DFT results

Calculations on Zr2Pt9Ge (P4/mmm) with DFT (r2SCAN) yield a mean Bader atomic volume of zirconium of 11.3 Å3, a mean Bader atomic volume of platinum of 17.3 Å3 and a mean Bader atomic volume of germanium of 12.6 Å3.